DFT results

Formula	Symmetry	Case	Theory	Calculated direct gap Eg,dir [eV]
SnWO₅	Pm, No. 6	+2.25% isotropic strain within the (010) plane	LDA	1.625
Ge₂Sb₂S₅	Cm, No. 8	-	HSEsol	0.754